| crystal | case | method | remark | initial-state ΔBE(O 1s) vs. the O mean in the defect-free film [eV] | change in the atom's initial-state O 1s binding energy on introducing the defect [eV] |
|---|---|---|---|---|---|
| melt-quenched amorphous InGaZnO4 (quench rate 270 K/ps) | O atom (bonded to 3 Ga; to 1 In and 3 Ga without the defect; 3.38 Å from the defect) at an O vacancy (charge +2; the missing O was bonded to 1 In and 2 Ga; nearest metals Ga at 2.1 Å, In at 2.2 Å, Ga at 2.4 Å, Zn at 3.0 Å and Ga at 3.0 Å) | r2SCAN | not checked against measurements; a learned potential made the glass; includes a lasting rearrangement of the glass; without the cell's charged background, about 0.2 eV higher per unit of positive charge; with the core hole its sign may differ | -0.05 | -0.30 |